Calculated properties

Formula	Case	Method	Remark	Quadrupole coupling C_Q of ¹⁷O [MHz]
amorphous InGaZnO4 generated with a cooling rate of 3 K/ps	O atom (bonded to 2 In, 1 Ga and 1 Zn; 3.96 Å from the defect) at interstitial H (charge +1; as a hydroxyl; nearest metals Ga at 2.5 Å, Ga at 2.6 Å, In at 2.6 Å, In at 2.7 Å and In at 2.7 Å)	HSE06 on r2SCAN geometries	such values missed their lab check; a learned potential made the glass; the sign means little, as η is near 1	-3.32